DFT results

According to r2SCAN ΔSCF, a substitutional Ta impurity at the Mo site in 2H-MoS2 (2H polytype, at the measured lattice, charge -1, atom: S with 2 Mo at 2.41 Å and 1 Ta at 2.44 Å, 2.4 Å from the defect) (remark: such values missed their lab check, which had only other elements) has a S 2p binding energy shift with respect to the pristine bulk of -0.62 eV, an initial-state component of the sulfur 2p XPS chemical shift, referenced to the defect-free host of -0.70 eV and a final-state relaxation contribution to the S 2p BE shift from the perfect-lattice value of 0.08 eV.
According to r2SCAN ΔSCF, a S substitutional adjacent to a Sb substitutional in c-Si (charge +1, atom: S with 3 Si at 2.29 Å, part of the defect) (remark: such values missed their lab check, which had only other elements; one k-point can split like atoms by about 0.3 eV; less sure, as charge may have moved towards the hole) has a ΔEB(S 2p) relative to S_Si (q = 0) of 0.14 eV and a final-state contribution to the S 2p core-level shift relative to S on the Si site in charge state 0 of 0.29 eV.
At the HSE06 ΔSCF on r2SCAN geometries level, a substitutional P impurity at the Si site adjacent to a substitutional S impurity at the O site in quartz (SiO2) in P3221, #154 (charge -1, atom: S with 1 Si at 2.01 Å, part of the defect) (remark: such values missed their lab check, which had only other elements) shows a ΔEB(S 2p) relative to S_O (q = 0) of -3.08 eV.
At the r2SCAN ΔSCF level, a sulfur divacancy in 2H-WS2 (2H polytype, at the measured lattice, charge 0, atom: S with 3 W at 2.39 to 2.44 Å, 3.0 Å from the defect) (remark: such values missed their lab check, which had only other elements) shows a S 2p binding energy shift with respect to the pristine bulk of 0.07 eV, an initial-state component of the sulfur 2p XPS chemical shift, referenced to the defect-free host of 0.11 eV and a final-state relaxation contribution to the S 2p BE shift from the perfect-lattice value of -0.04 eV.
At the HSE06 ΔSCF on r2SCAN geometries level, S on N's site next to interstitial N in wurtzite GaN in P63mc (charge 0, atom: S with 1 N at 1.64 Å and 2 Ga at 2.15 to 2.16 Å, part of the defect) (remark: such values missed their lab check, which had only other elements) shows a ΔEB(S 2p) relative to S_N (q = +1) of -0.59 eV.
According to PBEsol ΔSCF on r2SCAN geometries, a substitutional S impurity at the O site adjacent to a F interstitial in baddeleyite-type HfO2 (charge +1, on the O site with 3 Hf at 2.04 to 2.14 Å, atom: S with 1 O at 1.72 Å and 5 Hf at 2.39 to 3.10 Å, part of the defect) (remark: such values missed their lab check, which had only other elements) has a ΔEB(S 2p) relative to S_O (q = 0) of 2.15 eV.
At the HSE06 ΔSCF on HSE06+D3(BJ) geometries level, an S atom (bonded to 3 W at 2.39 to 2.41 Å and 1 Hf at 2.94 Å; 1.5 Å into the monolayer WS2 from the interface) in a stack of a-HfO2/ML-WS2 (remark: atoms' shifts narrowly missed their lab check; one small model of the interface) shows a core-level S 2p binding-energy shift (relative to the mean line inside the monolayer WS2) of 0.35 eV.
According to HSE06 ΔSCF on r2SCAN geometries, a substitutional S impurity at the O site adjacent to a substitutional Sn impurity at the Zn site in wurtzite ZnO (charge +2, atom: S with 3 Zn at 2.28 to 2.29 Å and 1 Sn at 2.41 Å, part of the defect) (remark: such values missed their lab check, which had only other elements) has a ΔEB(S 2p) relative to S_O (q = 0) of 1.40 eV.
According to HSE06 ΔSCF on HSE06+D3(BJ) geometries, an S atom (bonded to 3 Mo at 2.38 to 2.39 Å; 1.6 Å into the monolayer MoS2 from the interface) in a stack of a-HfO2/ML-MoS2 (remark: atoms' shifts narrowly missed their lab check; one small model of the interface) has a core-level S 2p binding-energy shift (relative to the mean line inside the monolayer MoS2) of 0.00 eV.